Simulation summary

Calculations on Y2Sc3Ru4 (space group I4/mmm) with r2SCAN meta-GGA yield a crystal density of 6.96 g/cm3, a decomposition energy (negative if stable) of 27 meV per atom, an E_coh per atom of 5.51 eV/atom and a total DOS at the Fermi energy of 0.57 per eV per atom.
With r2SCAN meta-GGA, we obtain for AuMg₂O₂Cl (space group R3̄m, rhombohedral) a crystal density of 5.97 g/cm3, a decomposition energy (negative if stable) of 110 meV per atom and an E_coh per atom of 4.28 eV/atom.
Calculations on Ta₄IrIn₃Bi₇TlO₂₈ (space group P1, triclinic) with HSE06 hybrid DFT yield a crystal density of 9.03 g/cm3.
With r2SCAN meta-GGA, we obtain for Zn₄Ir₇Ge₆ (space group Im3̄m, cubic) a crystal density of 13.14 g/cm3, a decomposition energy (negative if stable) of 145 meV per atom, an E_coh per atom of 4.84 eV/atom and a total DOS at the Fermi energy of 0.44 per eV per atom.
Calculations on La11Cr4ThN20 (space group P4) with DFT (PBEsol) yield a crystal density of 7.26 g/cm3, a decomposition energy (negative if stable) of 2 meV per atom and a total DOS at the Fermi energy of 0.20 per eV per atom.
With r2SCAN meta-GGA, we obtain for Y2(CO3)3 (space group Amm2) a crystal density of 3.23 g/cm3, a decomposition energy (negative if stable) of 30 meV per atom and an E_coh per atom of 6.43 eV/atom.
With r2SCAN meta-GGA, we obtain for Al₂SiS (space group I4̄2d, tetragonal) a crystal density of 2.20 g/cm3, a decomposition energy (negative if stable) of 78 meV per atom and an E_coh per atom of 4.14 eV/atom.
Calculations on Sn₁₅MoGe₈Si₈ (space group C2, monoclinic) with r2SCAN meta-GGA yield a crystal density of 5.03 g/cm3 and an E_coh per atom of 3.68 eV/atom.
Calculations on ZrAsN (space group Cmcm) with r2SCAN meta-GGA yield a crystal density of 5.31 g/cm3, a decomposition energy (negative if stable) of 105 meV per atom, an E_coh per atom of 5.65 eV/atom and a total DOS at the Fermi energy of 0.15 per eV per atom.
Calculations on Pd₂Nb (space group Immm, orthorhombic) with r2SCAN meta-GGA yield a crystal density of 10.85 g/cm3, a decomposition energy (negative if stable) of -35 meV per atom, an E_coh per atom of 5.30 eV/atom and a total DOS at the Fermi energy of 0.58 per eV per atom.
Calculations on Sn₃Sc₄ (space group I4̄3d, cubic) with r2SCAN+rVV10 yield a crystal density of 5.38 g/cm3, an E_coh per atom of 4.65 eV/atom and a total DOS at the Fermi energy of 0.177 per eV per atom.
With r2SCAN+D4, we obtain for GaSeI (space group R3m) a crystal density of 5.06 g/cm3 and a decomposition energy (negative if stable) of 52 meV per atom. In the lab, GaSeI (phase not stated) shows a density of 4.23 g/cm³.